DFT results

When Pb substituting for Ge in Hf3Ta2Ge3 (space group P63/mcm) (1 in 12) is calculated with DFT (PBEsol) (remark: doubtful: two programs disagree under PBEsol), the substitutional energy is 2.37 eV. We ran hybrid DFT (HSE06) on Ge substituting for In (site 2 of 3) in In5AlP6 (space group Pmm2) (1 in 10) (remark: doubtful: it includes the strain energy of another functional's geometry) and found that its substitutional energy is 1.59 eV. We ran hybrid DFT (HSE06) on the Mn_Zr defect (6-fold site) in AlC2Zr3 MAX phase (1 in every 18 substituted) and found that its substitutional energy is 6.12 eV. When Ag substituting for Ir in SrIr2Ge2 (space group I4/mmm) (1 in 10) is calculated with AM05 (remark: doubtful: it includes the strain energy of another functional's geometry), the substitutional energy is 1.51 eV. When the Pb_Si defect (site 1 of 2) in diplatinum silicide (Pt2Si) (space group P31m, trigonal) (1 in every 9 substituted) is calculated with optB88-vdW (remark: doubtful: it includes the strain energy of another functional's geometry), the substitutional energy is 2.68 eV. We ran DFT (PBEsol) on the Ge_Ga defect in D03 Fe3Ga (space group Fm-3m, cubic) (1 in every 8 substituted) and found that its substitutional energy is -0.18 eV. We ran rev-vdW-DF2 on the Si_Ga defect (site 2 of 7) in ordered In0.125Ga0.875P0.625As0.375 (space group Pm, monoclinic) (1 in every 28 substituted) (remark: doubtful: it includes the strain energy of another functional's geometry) and found that its substitutional energy is 0.99 eV. We ran hybrid DFT (HSE06) on the Ca_Cu defect in stannite CCdTS (1 in every 8 substituted) (remark: doubtful: it includes the strain energy of another functional's geometry) and found that its substitutional energy is -1.47 eV. We ran PET-MAD-S 1.6 (machine-learned potential) on the Sb_Ge defect (site 3 of 4) in ordered Ge0.7Si0.3 (space group I-4m2, tetragonal) (1 in every 21 substituted) and found that its substitutional energy is 0.78 eV. We ran mBEEF on the Li_Ag defect in AgPt6Sn (space group P4/mmm, tetragonal) (1 in every 4 substituted) (remark: doubtful: it includes the strain energy of another functional's geometry) and found that its substitutional energy is -2.19 eV. When the P_Te defect (site 4 of 4) in ordered CdS0.2Te0.8 (space group Cm, monoclinic) (1 in every 12 substituted) is calculated with DFT (r2SCAN), the substitutional energy is 1.72 eV. When the Pb_Si defect in Au3RbSi (space group R3, rhombohedral) (1 in every 7 substituted) is calculated with r2SCAN+rVV10, the substitutional energy is 0.78 eV. When the Ge_Si defect (site 2 of 2) in P4PdSi3 (space group I-42m, tetragonal) (1 in every 12 substituted) is calculated with DFT (PBEsol), the substitutional energy is 0.32 eV. When the Sn_Cd defect in Ba2Cd (space group I4/mmm, tetragonal) (1 in every 9 substituted) is calculated with vdW-DF3-opt1 (remark: doubtful: it includes the strain energy of another functional's geometry), the substitutional energy is -0.87 eV. We ran DFT (PBEsol) on Br substituting for S in MgHgS2 (space group I-42d) (1 in 16) and found that its substitutional energy is 0.43 eV. We ran MACE-MPA-0+D3(BJ) (machine-learned potential) on the Cl_S defect (site 1 of 2) in ordered PtSSe0.5Te0.5 (space group P2_1/m, monoclinic) (1 in every 8 substituted) and found that its substitutional energy is 0.30 eV. We ran SevenNet-l3i5 (machine-learned potential) on the Na_Zr defect in ordered Zr0.5Ti0.5IrCoZn (space group P-4m2, tetragonal) (1 in every 4 substituted) and found that its substitutional energy is 2.92 eV. We ran hybrid DFT (HSE06) on the Na_Zr defect in ordered Hf0.5Zr0.5As0.5P0.5 (space group P6_3mc, hexagonal) (1 in every 8 substituted) (remark: doubtful) and found that its substitutional energy is 2.88 eV. When Zn substituting for Ga in Cu2InGaSe4 (space group I-42m) (1 in 4) is calculated with DFT (PBEsol), the substitutional energy is 0.19 eV. We ran SevenNet-l3i5 (machine-learned potential) on the Cd_In defect (12-fold site) in AuIn5La (space group P4/mmm, tetragonal) (1 in every 20 substituted) and found that its substitutional energy is 0.08 eV. We ran hybrid DFT (HSE06) on Ge substituting for Sb in Ti5CuSb3 (space group P63/mcm) (1 in 12) and found that its substitutional energy is -0.05 eV. We ran DFT (r2SCAN) on the Ba_Cs defect in CaCs2F4 (space group I4/mmm, tetragonal) (1 in every 10 substituted) and found that its substitutional energy is 0.93 eV. When the W_Mg defect in β-magnesium silicide (1 in every 32 substituted) is calculated with DFT (LDA) (remark: doubtful: it includes the strain energy of another functional's geometry), the substitutional energy is 2.87 eV. When the Cd_In defect (site 2 of 3) in ordered Mg0.5Zn1.5LaIn2 (space group C222, orthorhombic) (1 in every 12 substituted) is calculated with PET-OMAD-S (machine-learned potential), the substitutional energy is 0.10 eV. We ran SevenNet-0 (machine-learned potential) on the Ni_V defect in B2 RuV (1 in every 16 substituted) and found that its substitutional energy is 0.24 eV. When the Cd_Ga defect in Co2GaZr5 (space group I4/mcm, tetragonal) (1 in every 4 substituted) is calculated with r2SCAN+SOC, the substitutional energy is 1.38 eV. When the S_Se defect (next to 1 Mg and 3 Sc) in MgSc4Se8Y (space group R3m, rhombohedral) (1 in every 16 substituted) is calculated with MS-B86bl (remark: doubtful: it includes the strain energy of another functional's geometry), the substitutional energy is -0.26 eV. When the Te_Cu defect (site 2 of 2) in enargite-type copper selenophosphate (1 in every 12 substituted) is calculated with DFT (PBEsol), the substitutional energy is 1.86 eV. We ran BEEF-vdW on Ga substituting for Al in NbRu3Al2 (space group P4/mmm) (1 in 8) (remark: doubtful: it includes the strain energy of another functional's geometry) and found that its substitutional energy is 0.73 eV. When the Hf_V defect (6-fold site) in NbV2 (space group P6_3/mmc, hexagonal) (1 in every 24 substituted) is calculated with DFT (r2SCAN), the substitutional energy is 1.23 eV. When Se substituting for Te in Ga2S2Te (space group I41md) (1 in 6) is calculated with PBEsol+D3(BJ) (remark: doubtful: it includes the strain energy of another functional's geometry), the substitutional energy is -0.32 eV. When the As_Sn defect (site 3 of 6) in ordered Si0.5Sn0.5 (space group Pm, monoclinic) (1 in every 12 substituted) is calculated with r2SCAN+SOC (remark: doubtful), the substitutional energy is -0.18 eV.